Calculations on Sr4O3 (space group No. 215) with LAK yield a volume of 27.1 Å³/atom.

With PBEsol, we obtain for Pd3In (space group No. 166) a density of states within about 0.4 eV of the Fermi level of 0.784 states/eV per atom and a highest zone-centre vibration of the computed cell of 205.0 cm⁻¹.

In experiments on unstrained CaGa2O4 (phase not stated), the refractive index is 1.751 (at 589 nm, least principal value). Calculations on CaGa2O4 (calcium gallate) (space group No. 11) (on the lattice of CaAl2O4) with PBEsol yield a lowest optical phonon at the zone centre (negative if imaginary) of 142.0 cm⁻¹, a mean electronic relative permittivity of 3.861 and a long-wavelength refractive index (mean over directions) of 1.965.

Calculations on GeS2 (germanium disulfide) (space group No. 141) with HISS (remark: without LO-TO splitting) yield a top optical phonon of 478 cm-1.

Calculations on LiOsF6 (space group P312) with HSE06 (remark: without LO-TO splitting) yield a top optical phonon of 696 cm-1.

With PET-MAD-S 1.6 (machine-learned potential), we obtain for Cs2KSc3Te6 (space group No. 12) a shear modulus (Hill average) of 20.37 GPa, a Young's modulus (Hill average) of 50.41 GPa, a Poisson's ratio (Hill average) of 0.237, a longitudinal speed of sound in a polycrystal of 3.527 km/s, a transverse speed of sound in a polycrystal of 2.070 km/s and an elastic Debye temperature of 208.7 K.

With PBEsol, we obtain for Ba2AuN (space group No. 160) a calculated band gap of 0.81 eV.

With r2SCAN, we obtain for CsAlS2 (space group No. 15) a lowest optical phonon at the zone centre (negative if imaginary) of 38.15 cm⁻¹, a mean electronic relative permittivity of 3.254 and a long-wavelength refractive index (mean over directions) of 1.804.

Calculations on zinc-blende Si0.5Ge0.5 (-0.5% uniaxial strain along [110]) with rSCAN yield an energy relative to the unstrained cell of 0.267 meV/atom and a uniaxial stress, positive in tension of -0.804 GPa.

With MACE-MPA-0 (machine-learned potential), we obtain for Sc2InGaO6 (space group No. 164) (remark: without LO-TO splitting) a top optical phonon of 588 cm-1.

Calculations on HfZrN (space group P3m1) with HSE06 yield an energy of formation of -1.30 eV/atom.

With HSE06, we obtain for NaGaSn (space group No. 194) a volume of 28.1 Å³/atom.

Calculations on HfCrSi2C4 (space group No. 156) with LDA yield a net moment of 0.23 μB/atom.

With LDA, we obtain for Rh3Zn (space group No. 221) a density of states within about 0.2 eV of the Fermi level of 1.126 states/eV per atom and a mean Fermi velocity of 3.348 10⁵ m/s.

With HSE06, we obtain for K2PtS2 (space group No. 36) a calculated smallest direct gap of 2.924 eV.

Calculations on CdSnZn2Te4 (space group C2/m) (+3% biaxial strain in the (010) plane) with HISS (remark: doubtful: this method may have relaxed the cell to another structure than the given one) yield a lowest optical phonon at the zone centre (negative if imaginary) of -36.47 cm⁻¹.

Calculations on Ga2AlAs3 (space group No. 164) with r2SCAN yield a resistivity times mean free path, ρλ (along c) of 9.739 10⁻¹⁶ Ω m².

With HSE06, we obtain for TiSiC2 (space group R3m) (-0.5% uniaxial strain along [0001]) a calculated band gap of 2.08 eV.

Calculations on MgCdZnSe3 (space group No. 156) with PBEsol+D3(BJ) yield an energy of formation of -0.73 eV/atom.

Calculations on CaAg3Al2 (space group Cmmm) with PET-OMAD-S (machine-learned potential) yield a shear modulus (Hill average) of 40.91 GPa, a Young's modulus (Hill average) of 104.4 GPa, a Poisson's ratio (Hill average) of 0.276, a longitudinal speed of sound in a polycrystal of 4.656 km/s, a transverse speed of sound in a polycrystal of 2.591 km/s and an elastic Debye temperature of 322.1 K.

With HSE06+D3(BJ), we obtain for CaAl2S4 (space group R-3m) a bulk modulus of 47 GPa.

Calculations on MgYGaO4 (space group Imma) (on the lattice of MgScGaO4) with GW (G0W0 from HSE06) yield a calculated band gap of 5.83 eV.

Calculations on PdNiP (space group P-62m) (on the lattice of FeNiP) with PBEsol+DMFT yield a largest lasting moment of a d shell in the paramagnet of 0.054 μB, a largest instantaneous moment of a d shell of 0.967 μB and a mass enhancement of the quasiparticles of 1.114.

With r2SCAN, we obtain for Na2CdPbO4 (space group No. 121) a calculated smallest direct gap of 1.252 eV.